First-principles data

At the DFT-PBEsol level, the band of the rock of CH3 bonded to Si (the highest in wavenumber of 3 such; 3 modes per cell) at the reacting site after the step O-H* + SiMe3Cl → O-SiMe3* + HCl on amorphous SiO2 with 4.1 OH per nm² (1.5 nm² cell) (remark: not checked against measurements; one small patch, and a learned potential made the glass; the product may have lower forms; rough, from few k-points) shows an infrared intensity (per cell, summed over both in-plane directions) of 330 km/mol.